Computed values

Q: What does rev-vdW-DF2 give for TeBr [P-1, triclinic] (fixed TeI cell) (remark: doubtful: it relaxed to a cell whose proportions differ from the given one's by over 8%)?
A: The electron effective mass is 0.34 electron masses.

Q: What does HSE06 hybrid DFT give for BaNb6O16 [Amm2, orthorhombic]?
A: The electron effective mass is 0.64 electron masses.

Task: estimate the r2SCAN meta-GGA result for Cu6V2S4TeSe3 [Cm] (remark: doubtful).
Answer: electron effective mass 1.61 electron masses

Q: What does r2SCAN meta-GGA give for Pb3SnHgS5 [R3m, rhombohedral]?
A: The electron effective mass is 0.30 electron masses.

Task: estimate the r2SCAN meta-GGA result for BaLi2O2 [I41/amd, tetragonal].
Answer: electron effective mass 0.45 electron masses

Task: estimate the SCAN result for Li2GeCl4 [I4/mmm, tetragonal] (fixed Li2GeBr4 cell).
Answer: electron effective mass 0.30 electron masses

Q: What does mBJ give for SrCaPb [Pnma, orthorhombic] (+1.2% shear deformation between [010] and [001])?
A: The electron effective mass is 0.28 electron masses.

Task: estimate the GGA-PBEsol result for Ga2AlP3 [Cm] (remark: doubtful).
Answer: electron effective mass 0.28 electron masses

Q: What does GGA-PBEsol give for MgAg2F8 [I422] (remark: doubtful)?
A: The electron effective mass is 1.77 electron masses.

Q: What does HSE06 hybrid DFT give for ilmenite-type ZnSiO3 [R-3] (+2% biaxial strain in the (10-10) plane, other dimensions held)?
A: The electron effective mass is 0.35 electron masses.

Task: estimate the GGA-PBEsol result for HgBi2O4 [C2/m] (remark: doubtful).
Answer: electron effective mass 1.01 electron masses

Q: What does vdW-DF-C09 give for KLiCrO4 [I-4, tetragonal] (under biaxial strain of -1% in the (001) plane) (remark: doubtful)?
A: The electron effective mass is 5.16 electron masses.

Task: estimate the GGA-PBEsol result for Au2Se [Pn-3m, cubic].
Answer: electron effective mass 0.32 electron masses

Task: estimate the GGA-PBEsol result for SrIn2O4 [Ama2, orthorhombic] (under biaxial strain of +1.5% in the (001) plane).
Answer: electron effective mass 0.30 electron masses

Q: What does GGA-PBEsol give for BaSrSbCl [R3m, rhombohedral]?
A: The electron effective mass is 0.40 electron masses.

Q: What does BEEF-vdW give for H8N2ClF [F-43m, cubic] (under 2.5 GPa pressure)?
A: The electron effective mass is 0.47 electron masses.